Calculations on NiSiGe [P4/mmm] (2 + 2 superlattice) with hybrid DFT (HSE06) yield a ΔEf of -0.3 eV per atom.

With TM, we obtain for trigonal Fe6RuIr [P-3m1, No. 164] (2 + 2 superlattice) a density of electronic states g(E) within roughly 0.4 eV on either side of the Fermi level of 1.233 states/eV per atom.

With PET-OMat-S (machine-learned potential), we obtain for Ca2Pd2Al2SiGe [Pm] (1 + 1 superlattice) an incompressibility of 65 GPa.

With PET-MAD-S 1.6 (machine-learned potential), we obtain for tetragonal Sr2Pt4SnGeSi2 [P-4m2, No. 115] (1 + 1 superlattice) a mean atomic volume of 20 A^3/atom.

With DFT (PBEsol), we obtain for trigonal Ru3As2 [P-3m1, No. 164] a density of electronic states g(E) within roughly 0.4 eV on either side of the Fermi level of 0.734 states/eV per atom.

Calculations on Sc2AlGaN4 [Pm] (1 + 1 superlattice) with AM05 yield an electron effective mass m* of 0.34 m_e.

With DFT (r2SCAN), we obtain for rhombohedral AuCO3 [R-3c, No. 167] a mean atomic volume of 12 A^3/atom.

With MS2, we obtain for ZrGeO4 [I41/amd] an electron effective mass m* of 0.58 m_e.

With DFT (r2SCAN), we obtain for Rb2Zn2AsP [P-3m1] (2 + 2 superlattice) a ΔEf of -0.6 eV per atom.

Calculations on monoclinic Cs2NiRhS4 [P2/m, No. 10] (3 + 3 superlattice) with DFT (r2SCAN) yield a mean atomic volume of 22 A^3/atom.

With DFT (PBEsol), we obtain for trigonal ZnCd5S2Te4 [P3m1, No. 156] a ΔEf of -0.4 eV per atom.

Calculations on Y6AsPTe4 [P2/m] (1 + 1 superlattice) with MACE-MPA-0 (machine-learned potential) yield a ΔEf of -1.5 eV per atom.

With HISS, we obtain for CaF2-type nickel disilicide an incompressibility of 176 GPa.

With DFT (r2SCAN), we obtain for MoSi2-type Cr2Al an a-axis length of 2.929 Å, a lattice constant c of 8.637 Å, a density of 5.870 g/cm³, an average nearest-neighbor distance of 2.443 Å and a mean Al–neighbor distance (14 nearest neighbors) of 2.720 Å. In the lab, it shows a = 3.01 Å (MoSi2 type) and a density of 5.633 g/cm³ (X-ray).

Calculations on orthorhombic rhodium silicide [Pnma, No. 62] with SG4 yield a ΔEf of -0.9 eV per atom. As measured, RhSi (P213) has a formation enthalpy of -122.17 kJ/mol.

With AM05, we obtain for tetragonal Sc2Ti2GaGe [P4/nmm, No. 129] (2 + 2 superlattice) a spectral reflectance at 589 nm of 52.97 %, a refractive index at a wavelength of 589 nm of 3.090, an extinction coefficient at 589 nm of 3.091, a refractive index at a wavelength of 193 nm of 1.658 and an extinction coefficient at 193 nm of 2.644.

With HISS, we obtain for YSi3 [Cmcm] a density of electronic states g(E) within roughly 0.4 eV on either side of the Fermi level of 0.267 states/eV per atom.

Calculations on tiemannite (mercuric selenide) with SCAN yield a calculated band gap of 0.0 eV. In experiments on it, the band gap is 0.0 eV (zero-gap material).

Calculations on rock-salt manganese(II) selenide with rSCAN (remark: not the ground state) yield a ΔEf of -0.9 eV per atom. Experimentally, it has a formation enthalpy of -171.5 kJ/mol (α, 298.15 K).

With hybrid DFT (HSE06), we obtain for tetragonal Mn4Al2InGa [P4/mmm, No. 123] (1 + 1 superlattice) a density of electronic states g(E) within roughly 0.4 eV on either side of the Fermi level of 0.394 states/eV per atom, a spin polarization P close to the Fermi level of -46.71 % and a largest on-site spin moment of 3.646 μB.

With DFT (PBEsol), we obtain for orthorhombic SrNi2Ge [Pmmn, No. 59] a mean atomic volume of 19 A^3/atom.

With DFT (PBEsol), we obtain for tetragonal RhAuIn4 [P4/mmm, No. 123] a mean atomic volume of 22 A^3/atom.

Calculations on monoclinic SrSbO2Cl [P2_1/m, No. 11] with MACE-MPA-0 (machine-learned potential) yield a ΔEf of -2.2 eV per atom.

Calculations on Ta2W [P4/mmm] with hybrid DFT (HSE06) yield a mean atomic volume of 17 A^3/atom.